Calculated properties

DD-PBE0 on HSE06 geometries gives the hafnium–hydrogen complex (Hf(La)–H(i)) in hexagonal lanthana [P-3m1, #164] (charge -1, spin 1/2, about Cs symmetry, nucleus: La with 7 O at 2.34 to 2.76 Å, 3.75 Å from the atom with the most spin) (remark: hardly checked against measurements for such a metal; a lower, rearranged state exists; the cell is far too small for this state; the orbital term is left out, and may be large; the isotropic part lacks core polarization) a ¹³⁹La isotropic hyperfine coupling constant of 17.3 MHz and an anisotropic ¹³⁹La hyperfine coupling constant b (A∥ = a + 2b) of 5.64 MHz.